DFT results

With DFT-r2SCAN, we obtain for Fe2Ru3Al in P4/mmm, #123 a twist of the spin spiral of 328 ° per nm, a period of the spin spiral of 11 Å and an angle from collinear of the spiral's nearest spins that turn of 69 °.

Calculations on ReFePt2 in I4/mmm with DFT-r2SCAN yield a twist of the spin spiral of 284 ° per nm, a period of the spin spiral of 13 Å and an angle from collinear of the spiral's nearest spins that turn of 72 °.

Calculations on Gd3Y13O23 in P1 with DFT-r2SCAN yield a twist of the spin spiral of 0 ° per nm and an angle from collinear of the spiral's nearest spins that turn of 0.00 °.

Calculations on LiPbMnTa2S5 in P3m1, #156 with DFT-r2SCAN yield a twist of the spin spiral of 711 ° per nm, a period of the spin spiral of 5 Å and an angle from collinear of the spiral's nearest spins that turn of 60 °.

With r²SCAN+U, we obtain for FeMoO3 in C2/m, #12 a twist of the spin spiral of 293 ° per nm, a period of the spin spiral of 12 Å and an angle from collinear of the spiral's nearest spins that turn of 85 °.

Calculations on CaV2O5 in Pmmn with r²SCAN+U (remark: with a gain too small to trust) yield a twist of the spin spiral of 256 ° per nm and a period of the spin spiral of 14 Å.

With r²SCAN+U, we obtain for Ni2ScRuO6 in R3, #146 (remark: with a gain too small to trust) a twist of the spin spiral of 117 ° per nm, a period of the spin spiral of 31 Å and an angle from collinear of the spiral's nearest spins that turn of 51 °.